{"formula": "Ta4Nb3V", "sg": "P4/mmm", "xc": "PET-OMat-S (machine-learned potential)", "polycrystalline shear modulus in the Voigt-Reuss-Hill approximation [GPa]": 19.32, "polycrystalline Young's modulus (Hill) [GPa]": 55.93, "second-order elastic constant C11 [GPa]": 225.2, "second-order elastic constant C12 [GPa]": 152.1, "second-order elastic constant C13 [GPa]": 153.6, "second-order elastic constant C33 [GPa]": 228.2}
{"formula": "Ca2ZnCd3Ga2Al2", "sg": "C2", "case": "+1.5% shear, axes [001] and [010]", "xc": "r²SCAN", "remark": "without LO-TO splitting", "highest optical phonon frequency at Γ [cm⁻¹]": 264}
{"formula": "Zr3TiSe2Te6", "sg": "P2/m", "case": "+1% (001) biaxial strain", "xc": "r2SCAN+D3(BJ)", "d_max from Se to its first coordination shell [Å]": 2.712, "strain along the (001) plane normal [%]": -0.469}
{"formula": "BaMn2Sb2", "sg": "I4/mmm", "case": "uniaxially strained by +3% along [100]", "xc": "PBEsol", "remark": "not the ground state", "net magnetic moment μ [μ_B/atom]": 1.4}
{"formula": "Ga2AlP3", "sg": "P3m1", "case": "-1% (0001) biaxial strain", "xc": "HSE06", "calculated smallest valence-to-conduction band gap at the same k-point [eV]": 3.000}
{"formula": "Ti2Se", "sg": "P6_3/mmc", "case": "-3.6% (0001) biaxial strain", "xc": "r²SCAN", "strain along the (0001) plane normal [%]": 2.153}
{"formula": "V2Os3", "sg": "I4/mmm", "xc": "r²SCAN", "N(E) within ~0.2 eV of EF [states/eV per atom]": 0.764}
{"formula": "HfZrSnSe6", "sg": "R3", "xc": "rVV10", "N(E) within ~0.4 eV of EF [states/eV per atom]": 0.306, "frequency of the highest optical mode at Γ in the computed cell [cm⁻¹]": 220.3, "mixing energy relative to HfSn2Se6 and HfZr2Se6 in the R-3 structure [meV per atom]": 22.20}